Computed values

formula  symmetry  system  theory  remark  result
zircon-type holmium orthovanadate  -  (110) facet, terminated by 2 O over HoV, from the bulk band edges  r2SCAN meta-GGA  4f levels left out  ionisation energy 8.23 eV
magnesium phosphide (Mg3P2)  Ia-3, cubic  Si_P defect, site 8a at 0 0 0  HSE06 hybrid DFT  -  ε(3+/0) − Ev 0.54 eV; Ec − ε(3+/0) 1.70 eV; acceptor ionization energy (0/-) 0.89 eV; Ec − ε(0/-) 1.35 eV
ZnRhRuTa  F-43m, cubic  (110) facet, terminated by ZnRhRuTa over ZnRhRuTa  r2SCAN meta-GGA  -  mean of the two principal surface stresses (tension positive) 3.5 N/m
B31 nickel monosilicide  -  V_Si^0 defect, Si-rich  r2SCAN meta-GGA  -  unrelaxed formation energy E_f 1.98 eV; change in total magnetic moment 0.0 μ_B
delafossite copper(I) aluminate  R-3m, rhombohedral  Mg_Cu defect  r²SCAN with HSE06 band edges  -  spectral width of the emission at room temperature (h⁺ capture, initial q = 0) 0.37 eV
ordered GeSe0.75S0.25  Pmn2_1, orthorhombic  (110) facet, terminated by Se over Ge, from the bulk band edges  HSE06 hybrid DFT  -  electron affinity 3.74 eV
ZrCa4N4  P-1, triclinic  (01-1) facet, terminated by Ca over N and Ca, from the bulk band edges  r2SCAN meta-GGA  -  ionisation energy 2.52 eV
ordered Hg0.5Cd0.5Te  P3m1, trigonal  Cd_i defect, in the growth that favours it most  r²SCAN+rVV10 with HSE06 band edges  further charges may be stable  defect formation energy at mid-gap 1.09 eV